Neutral antisite As on the Al sublattice (site 1 of 3) in Al3Ga4As6Sb (Cm) (56-atom supercell, referenced to the pure elements) was studied in PBEsol, where its defect formation enthalpy ΔHf equals 1.9 eV.